Computed values

| Formula | Space group | Case | experimental value | Functional | Remark | Result |
|---|---|---|---|---|---|---|
| alpha-Al2O3 | R-3c | Cl on O's site next to Y on Al's site, charge 0, spin 1/2, about C1 symmetry | - | PBEsol on HSE06 geometries | this charge is never the stable one | net unpaired spin on all aluminum atoms combined 0.26 electrons; net unpaired spin on all chlorine atoms combined 0.05 electrons; net unpaired spin on all oxygen atoms combined 0.45 electrons; net unpaired spin on all yttrium atoms combined 0.25 electrons |
| amorphous gallium zinc oxide with an atomic Ga:Zn ratio of 1:1 | - | O atom (bonded to 2 Ga and 1 Zn at 1.81 to 1.97 Å), defect-free, quenched sample 4 | - | DFT-r2SCAN | such values missed their lab check; a learned potential made the glass | ¹⁷O quadrupolar coupling constant C_Q 4.96 MHz; EFG asymmetry parameter η 0.74 |
| Ta | P42/mnm | C migration by the interstitial mechanism, in the slowest direction, nearly isotropic | - | PBEsol + harmonic transition-state theory on rescaled r²SCAN geometries and vibrations | the same calculation in r2SCAN missed its lab check on diffusivities | log10 of the diffusion coefficient in m²/s at 100 °C -19.8; log10 of the diffusion coefficient in m²/s at 400 °C -13.6; log10 of the diffusion coefficient in m²/s at 800 °C -10.9; activation energy for diffusion from the Arrhenius slope at 400 °C 0.99 eV; log10 D0 (D0 in m²/s, T = 400 °C) -6.2 |
| amorphous indium gallium zinc oxide with an atomic ratio of In:Ga:Zn = 2:1:2 | - | In atom (neighbours O at 2.11, 2.11, 2.12, 2.21 and 2.24 Å; nearest metal Ga at 2.97 Å; 4.84 Å from the defect) at an O vacancy with one H 3.3 Å away (charge 0; as H on metal; the missing O was bonded to 1 In, 1 Ga and 1 Zn; the metals nearest to the vacant site are In at 1.7 Å, Zn at 2.1 Å, In at 2.2 Å, Ga at 3.4 Å and In at 3.5 Å) | - | LAK on r²SCAN geometries | a learned potential made the glass; this form is never the stable one in HSE06 | s-projected atomic spin population (PAW sphere) 0.002 electrons; p spin population ρp inside the atom's PAW sphere 0.001 electrons; d-projected spin population within the atomic PAW sphere 0.001 electrons |
| monoclinic ZrO2 | P2_1/c | (Ga_Zr + V_O) complex, charge -2, spin 1/2, on the O site with 3 Zr at a mean 2.09 Å, about C1 symmetry, nucleus: Zr with 7 O at 2.04 to 2.27 Å, 3.46 Å from the atom with the most spin | - | DD-PBE0 on HSE06 geometries | hardly checked against measurements for such a metal; much of the isotropic part may be the PAW potential's error; the isotropic part is numerically unsure by about 3 MHz; the orbital term is left out, and may be large; the isotropic part lacks core polarization | ⁹¹Zr Fermi contact term A_iso -10.3 MHz |
| amorphous indium zinc oxide with an atomic In:Zn ratio of 1:1 | - | Zn atom (neighbours O at 1.93, 1.94 and 1.97 Å; H at 1.67 Å; nearest metal Zn at 2.72 Å; 1.67 Å from the defect) at an O vacancy holding two H (charge 0; as two H on metals; the missing O was bonded to 3 In; nearest metals In at 1.9 Å, In at 2.3 Å, In at 2.4 Å, Zn at 3.2 Å and Zn at 3.3 Å) | - | HSE06 on r²SCAN geometries | such values missed their lab check; a learned potential made the glass; includes a lasting rearrangement of the glass | ⁶⁷Zn quadrupolar coupling constant C_Q -10.1 MHz; EFG asymmetry parameter η 0.58 |
| [Ce(C6H5O7)(OH)(H2O)4] in water | - | square antiprismatic, singlet, ligand bound by 1 alcohol O and 2 carboxyl O, protonated at carboxyl O; ligand, in any protonation state: citrate | - | ωB97M-V/SMD//B3LYP-D4 with no outer waters | - | Wiberg bond index (WBI) of the Ce–O(alcohol) bond to the ligand 0.89; Wiberg bond order, Ce–carboxyl O (minimum) 0.50; highest Wiberg bond index for coordination of the ligand's carboxyl oxygen to cerium 0.58; Ce–hydroxido Wiberg BO 1.15; lowest Ce–O(H2O) WBI 0.29; max. WBI(Ce–OH2) 0.31 |
| amorphous InGaZnO4 slab bearing 6.9 OH per square nanometer of surface | - | band of the O-H stretch of hydrogen-bonded OH bonded to In and Zn (one mode per cell) at the reacting site after the step O-H* + O-AlMe2* → (O)2AlMe* + CH4 (earlier: AlMe3 monomer binds at O-H and loses Me as CH4), 1.2 nm² cell | - | r²SCAN+rVV10 | such values missed their lab check in r2SCAN+rVV10; one small patch, and a learned potential made the glass; noisy force constants; the product may have lower forms; rough for a hydrogen-bonded group | ν_anh (Morse estimate) 3458 1/cm |
| clean bixbyite Y2O3(111) surface | - | etch step CH3Cl(g) → CH3 (on 1 O) + Cl (on 3 Y) (CH3Cl breaking its C-Cl bond), 1.94 nm² cell | - | r²SCAN+rVV10 | - | position of the slab's highest filled level prior to reaction, with the vacuum level set to zero -5.72 eV; E_LUMO − E_vac of the slab before reaction -2.22 eV; change in the slab's outward dipole per simulation cell on going from the unreacted surface to the saddle point 0.27 e Å |
| Sn in place of one Ti atom 1.1 Å below the Si/Ti-terminated Ti5Si3(0001) surface | - | - | - | rev-vdW-DF2 | metastable, as a structure with a displaced host atom lies over 1 eV lower | vertical offset of Sn above the highest atoms of the clean substrate -0.81 Å; deviation of the tin atom from the regular lattice position 0.32 Å; nearest Sn–Si separation 2.62 Å; nearest Sn–Ti separation 2.94 Å; partial charge on Sn from Bader analysis -0.03 e; maximal displacement magnitude among host atoms 0.21 Å |
| the aqueous cleavage of the Ga-O bond of Ga(OH)2(H2O)-OSi(OH)3 (a cluster model of a silicate of Ga) by H2O2 (keeping its O-O bond) | - | 3 further explicit waters, etchant at 1 mol/L, a path on which the metal first binds the new group | - | r²SCAN-D4/SMD//B3LYP-D4 | this method missed its lab check; includes the metal's uptake of water; the metal may hold too few waters; forms with a further bridge, which can be much lower, were left out | G(INT3) − G(separated reactants) at 25 °C with the bond intact and a new non-water group bound to the metal 3.0 kJ mol⁻¹; free energy of the Ga–O bond-breaking transition state TS4 relative to the isolated reactants at 25 °C 22.9 kJ mol⁻¹; product-complex free energy at 25 °C, referenced to the free reactants -0.4 kJ mol⁻¹ |
| sphalerite-type CdTe | - | Cu_Cd, in its lowest form at each charge | CdTe (F-43m): defect level above the valence band = 146 meV (for Cu, acceptor, Cd site, photoluminescence) | DFT-HSE06 | not checked against measurements | (1−/0) CTL above the VBM 0.22 eV; dε(0/-1)/dP, referenced to the VBM -9 meV/GPa; ∂(E_CBM − ε(0/-1))/∂P 95 meV/GPa |